First-principles data

gas-phase dissociative electron attachment e⁻ + ZnEt2(NMe3) → ZnEt(NMe3)⁻ (as loosely held pieces) + C2H5 by PBE0-D3(BJ)//ωB97X-D3(BJ) (remark: not checked against measurements) → thermochemical threshold at 0 K 2.21 eV
gas-phase dissociative ionization e⁻ + Hf(EtCp)(NMe2)2 → Hf(EtCp)(NMe2)⁺ (rearranged) + NMe2 + 2 e⁻ by PBE0-D3(BJ)//ωB97X-D3(BJ) (remark: not checked against measurements) → thermochemical threshold at 0 K 8.92 eV
reaction IrH(CO)3(g) + e⁻ → IrH(CO)2⁻(g) + CO⁺(g) + e⁻ by PBE0-D3(BJ)//ωB97X-D3(BJ) (remark: not checked against measurements) → thermochemical threshold at 0 K 14.39 eV
the gas-phase ion-pair formation e⁻ + AlOF2 → AlOF⁺ + F⁻ + e⁻ by B2GP-PLYP-D3(BJ)//ωB97X-D3(BJ) (remark: not checked against measurements) → thermochemical threshold at 0 K 11.86 eV
the gas-phase dissociative electron attachment e⁻ + MoClBr → MoBr + Cl⁻ by CCSD(T)//ωB97X-D3(BJ) (remark: not checked against measurements) → thermochemical threshold at 0 K 0.36 eV
electron-impact cracking of RhF(OH) gas to Rh(OH)⁺ + F + 2e⁻ by PBE0-D3(BJ)//ωB97X-D3(BJ) (remark: not checked against measurements; a ground state's spin is unsure) → thermochemical threshold at 0 K 12.63 eV
the gas-phase dissociative ionization e⁻ + AlF3(NCMe) → AlF3 + MeCN⁺ + 2 e⁻, NCMe: acetonitrile by PBE0-D3(BJ)//ωB97X-D3(BJ) (remark: not checked against measurements) → thermochemical threshold at 0 K 13.15 eV
O-loss channel forming NiCl⁻ in DEA to gaseous NiOCl by B2GP-PLYP-D3(BJ)//ωB97X-D3(BJ) (remark: not checked against measurements; a ground state's spin is unsure) → thermochemical threshold at 0 K 1.94 eV
F-loss channel forming CF2C⁻ in DEA to gaseous C2F3, parent molecule: trifluorovinyl radical by B2GP-PLYP-D3(BJ)//ωB97X-D3(BJ) (remark: not checked against measurements) → thermochemical threshold at 0 K 2.16 eV
gas-phase reaction e + CoCl2Br → CoCl2 + Br⁺ + 2e by ωB97M-V//ωB97X-D3(BJ) (remark: not checked against measurements) → thermochemical threshold at 0 K 12.69 eV
ionizing electron–Si(NCO)4 collision producing Si(NCO)3 + NCO⁺ + 2e in the gas phase by r2SCAN-D4//ωB97X-D3(BJ) (remark: not checked against measurements) → thermochemical threshold at 0 K 16.80 eV
the gas-phase dissociative electron attachment e⁻ + InH3(OH2) → InH2(OH2) + H⁻ by ωB97M-V//ωB97X-D3(BJ) (remark: not checked against measurements) → thermochemical threshold at 0 K 2.38 eV
gas-phase dissociative attachment (e + CH3OO → CH3⁻ + O2), parent molecule: methylperoxyl radical by PBE0-D3(BJ)//ωB97X-D3(BJ) (remark: not checked against measurements) → thermochemical threshold at 0 K 1.32 eV
gas-phase ion-pair formation e⁻ + Rh(C5Me5)(CO) → Rh(C5Me5)⁻ + CO⁺ + e⁻ by PBE0-D3(BJ)//ωB97X-D3(BJ) (remark: not checked against measurements; a ground state's spin is unsure) → thermochemical threshold at 0 K 15.58 eV
the gas-phase dissociative electron attachment e⁻ + SiCl2(OH) → SiCl(OH)⁻ + Cl by PBE0-D3(BJ)//ωB97X-D3(BJ) (remark: not checked against measurements) → thermochemical threshold at 0 K 2.32 eV
ionizing electron–La(NH2)2 collision producing La(NH2) + NH2⁺ + 2e in the gas phase by B2GP-PLYP-D3(BJ)//ωB97X-D3(BJ) (remark: not checked against measurements) → thermochemical threshold at 0 K 14.90 eV